Calculated properties

CdZn3TeSSe2 (Amm2) by r²SCAN → lattice parameter a 4.101 Å, lattice parameter b 8.287 Å, lattice parameter c 11.69 Å, density 5.234 g/cm^3, mean distance to the closest neighbouring atom 2.481 Å
AlAs4BGa2 (P-42m, no. 111) by r²SCAN → E_form -0.3 eV/atom